Computed values

With r²SCAN, we obtain for the (100) surface of PdAsP (space group P213) (remark: on (100), S next to Pd, H to P) a ΔE‡_diss(H2S*, r²SCAN) of 0.15 eV, a transition-state energy ETS for dissociative adsorption of H2S (r²SCAN) of -0.33 eV and a r2SCAN final-state (FS) energy of H2S split into neighbouring adsorbates of -0.66 eV.
With r²SCAN, we obtain for the (105) surface of MnPd5Cd4 (space group P4/mmm) (remark: on (105), next to Pd) a ΔE‡_diss(H2S*, r²SCAN) of 0.43 eV, a ΔE‡_diss from H2S(g) (r²SCAN) of 0.01 eV and a transition-state energy ETS for dissociative adsorption of H2S (r²SCAN) of 0.01 eV.
With r²SCAN, we obtain for the (0001) surface of Pd3SiTe5 (space group P31m) (remark: on the first side of (0001), S next to Si, H to Te) a ΔE‡_diss(H2S*, r²SCAN) of 0.26 eV, a transition-state energy ETS for dissociative adsorption of H2S (r²SCAN) of -0.17 eV and a r2SCAN final-state (FS) energy of H2S split into neighbouring adsorbates of -0.47 eV.
Calculations on the (001) surface of Mn3Pd6Sn (space group C2/m) with r²SCAN (remark: on (001), next to Pd) yield a ΔE‡_diss(H2S*, r²SCAN) of 0.35 eV, a transition-state energy ETS for dissociative adsorption of H2S (r²SCAN) of -0.01 eV and a r2SCAN final-state (FS) energy of H2S split into neighbouring adsorbates of -0.73 eV.
With r²SCAN, we obtain for the (001) surface of Mn3Pd5CuPb (space group Pmm2) (remark: on the second side of (001), S next to Pb and Pd, H to Pd) a ΔE‡_diss(H2S*, r²SCAN) of 0.25 eV, a ΔE‡_diss from H2S(g) (r²SCAN) of 0.06 eV and a transition-state energy ETS for dissociative adsorption of H2S (r²SCAN) of 0.06 eV.
With r²SCAN, we obtain for the (111) surface of CrB-type nickel monoboride (remark: on (111), S next to B and Ni, H to Ni) a ΔE‡_diss(H2S*, r²SCAN) of 0.46 eV and a transition-state energy ETS for dissociative adsorption of H2S (r²SCAN) of -0.02 eV.
With r²SCAN, we obtain for the (111) surface of L12 TiPt3 (space group Pm-3m) (remark: on (111), nearest to Pt and Ti) a ΔE‡_diss(H2S*, r²SCAN) of 0.05 eV and a transition-state energy ETS for dissociative adsorption of H2S (r²SCAN) of -0.58 eV.
Calculations on the (201) surface of NiIrIn3 (space group P21/m) with r²SCAN (remark: on (201), S next to Ir, H to Ni) yield a ΔE‡_diss(H2S*, r²SCAN) of 0.38 eV and a transition-state energy ETS for dissociative adsorption of H2S (r²SCAN) of -0.43 eV.
With r²SCAN, we obtain for the (100) surface of spinel LiTi2O4 (space group Fd-3m) (remark: on (100), S next to Li, H to O) a ΔE‡_diss(H2S*, r²SCAN) of 0.08 eV and a transition-state energy ETS for dissociative adsorption of H2S (r²SCAN) of -0.47 eV.
Calculations on the (0001) surface of CoNiSn3 (space group P-3m1) with r²SCAN (remark: on (0001), S next to Sn, H to Ni) yield a ΔE‡_diss(H2S*, r²SCAN) of 0.42 eV, a ΔE‡_diss from H2S(g) (r²SCAN) of 0.28 eV, a r2SCAN final-state (FS) energy of H2S split into neighbouring adsorbates of -0.61 eV and a transition-state energy ETS for dissociative adsorption of H2S (r²SCAN) of 0.28 eV.
Calculations on the (001) surface of Pd5AlTe (space group P4/mmm) with r²SCAN (remark: on (001), next to Pd) yield a ΔE‡_diss(H2S*, r²SCAN) of 0.21 eV and a transition-state energy ETS for dissociative adsorption of H2S (r²SCAN) of -0.17 eV.